Simulation summary

| Formula | Symmetry | Case | Functional | Remark | Result |
|---|---|---|---|---|---|
| rhombohedral ordered Cd$_{0.25}$Zn$_{0.75}$O | R$\bar{3}$m | - | HSE06 | - | volume 10.5 Å3/atom |
| MgZnSSe | P-4m2 | +2% biaxial strain in the (001) plane | PBEsol | without LO-TO splitting | highest Γ-point phonon frequency 364 1/cm |
| SrMgSe2 | R-3m | - | PET-OMat-S (machine-learned potential) | - | volume 25.8 Å3/atom |
| cubic CaPdAu$_{4}$ | F$\bar{4}$3m | - | HISS | - | lowest zone-center optical phonon frequency (negative if imaginary) 40.46 1/cm |
| tetragonal CoPdSn$_{4}$ | P4/mmm | - | r2SCAN | - | volume 20.9 Å3/atom |
| rhombohedral FrOsF$_{6}$ | R$\bar{3}$m | biaxial ε$_{∥}$ = +2%, (10$\bar{1}$0) plane | MN15-L | - | net magnetization 0.38 μB per atom |
| orthorhombic Be$_{2}$SnZn$_{2}$Te$_{5}$ | Imm2 | - | r2SCAN | without LO-TO splitting | highest Γ-point phonon frequency 477 1/cm |
| Ta2Ru2PtCo3 | C2/m | - | HSE06 | - | N(E) within ~0.2 eV of E$_{F}$ 0.297 states/eV per atom; arithmetic mean of the Voigt and Reuss shear moduli 167.2 GPa; Young's modulus (Voigt–Reuss–Hill average) 420.1 GPa; Voigt-Reuss-Hill Poisson ratio ν$_{VRH}$ 0.256; longitudinal wave velocity of the polycrystalline aggregate 5.908 km/s; v$_{t}$ (polycrystal) 3.381 km/s |
| orthorhombic LuRhPtAu | Pmmm | - | PET-MAD-S 1.6 (machine-learned potential) | without LO-TO splitting | highest Γ-point phonon frequency 177 1/cm |
| monoclinic ordered CdBr$_{2.5}$Cl$_{0.5}$ | C2 | - | DSH | - | calculated E$_{gap}$ 4.89 eV |
| hexagonal Ca$_{3}$SrTa$_{2}$O$_{9}$ | P6$_{3}$/m | - | MACE-MPA-0 (machine-learned potential) | - | ΔH$_{f}$ -3.20 eV per atom |
| rhombohedral VFe$_{4}$AlSi$_{2}$ | R$\bar{3}$m | biaxial ε$_{∥}$ = -2.25%, (10$\bar{1}$0) plane | HSE06 | - | calculated minimum direct energy gap 1.656 eV; strain-induced change in total energy 21.23 meV/atom; average in-plane stress (tensile positive) -14.91 GPa |